First-principles data

We ran HSE06 on r²SCAN geometries on an O atom (bonded to 2 In and 1 Ga; 3.51 Å from the defect) at an O vacancy holding two H (charge 0; as two H on metals; the missing O was bonded to 3 In; nearest metals In at 1.9 Å, In at 2.1 Å, In at 2.3 Å, In at 3.1 Å and Ga at 3.4 Å) in a-InGaZnO (In:Ga:Zn = 2:1:1) (remark: such values missed their lab check; a learned potential made the glass) and found that its electric quadrupole coupling constant C_Q of the O-17 nucleus is 5.89 MHz.
When Au$_\text{In}$ in ZB indium phosphide (charge +1, spin 3/2, about Td symmetry, nucleus: In with 4 P at 2.56 Å, 7.24 Å from the atom with the most spin, mean of 12 alike) is calculated with DD-PBE0 on HSE06 geometries (remark: the ground state is unsure; the isotropic part lacks core polarization), the isotropic part of the ¹¹⁵In hyperfine interaction is -1.64 MHz and the anisotropic ¹¹⁵In hyperfine interaction constant b (A∥ = a + 2b) is 0.58 MHz.
We ran r2SCAN on a Ga atom (bonded to 4 O; 3.25 Å from the defect) at an O vacancy (charge +2; the missing O was bonded to 1 In, 2 Ga and 1 Zn; nearest metals In at 2.3 Å, Zn at 2.4 Å, Ga at 2.6 Å, Ga at 2.7 Å and Ga at 3.1 Å) in a-InGaZnO (In:Ga:Zn = 3:2:1) (remark: not checked against measurements; a learned potential made the glass; without the cell's charged background, about 0.2 eV higher per unit of positive charge; with the core hole its sign may differ) and found that its Ga 1s binding energy shift without final-state effects, relative to the Ga average in the defect-free film is 0.01 eV and its Ga 1s binding energy shift in the initial-state approximation, relative to the same atom without the defect is -0.03 eV.
We ran LAK on r²SCAN geometries on a Zn atom (bonded to 4 O; 3.85 Å from the defect) at interstitial H (charge -1; as H on metal; nearest metals Ga at 1.6 Å, In at 2.1 Å, In at 2.9 Å, Zn at 3.4 Å and Ga at 3.7 Å) in a-InGaZnO (In:Ga:Zn = 2:1:3) (remark: such values missed their lab check; a learned potential made the glass; usually not the lowest form at this charge; includes a lasting rearrangement of the glass) and found that its ⁶⁷Zn quadrupole coupling constant (C_Q) is 21.7 MHz.
We ran HSE06 on r²SCAN geometries on a Zn atom (bonded to 3 O; to 4 O without the defect; 1.84 Å from the defect) at an O vacancy (charge 0; the missing O was bonded to 4 Zn; nearest metals Zn at 1.6 Å, Zn at 1.7 Å, Zn at 1.8 Å, Zn at 2.5 Å and In at 3.0 Å) in amorphous oxide of In and Zn in the atomic ratio 1:5 (remark: such values missed their lab check; a learned potential made the glass; it may ionize in a larger cell; the sign means little, as η is near 1) and found that its ⁶⁷Zn quadrupole coupling constant (C_Q) is -19.2 MHz.
When the reaction Ti(CH3)Cl3* + H* → Ti(CH3)Cl2* + HCl* on Si/Ti-terminated Ti5Si3(0001) is calculated with RPBE//rev-vdW-DF2 (remark: the program warned about an electronic state; probably too high; no saddle, and the path may rise further), the activation energy along the proposed path, from separately adsorbed reactants is 3.62 eV.
We ran RPBE on S substituting for Si at the coincidence interface of B20 CoSi(001) with bcc Ta(110) (one solute atom per 1.15 nm², matched at 6:15 surface cells, rotated by 1°, Ta strained by 2.7% and -3.2%) (remark: not checked against measurements; an idealized interface, with no sites tried inside the Ta; the interface was relaxed in a higher electronic state) and found that its solute binding energy at the most stable site relative to a substitutional site in bulk CoSi, negative if bound is -1.58 eV.
When the etch step F2(g) → F (on a further Si and a further Ge) + F (on the site's own Ge), with the surface's Si-Ge parted (the first reaction of F2 near the Ge-Ge back bond of (*Ge)GeF3; once the site has reacted with 2 F2) on Si$_{0.5}$Ge$_{0.5}$(100)-(2×1), with one F on each dimer atom (cell area 1.22 nm²) is calculated with r²SCAN+rVV10 (remark: not checked against measurements; one random arrangement of the alloy), the pre-reaction adsorption energy, negative for a bound state is -0.16 eV and the reaction energy from the separated reactants to the product is -6.15 eV.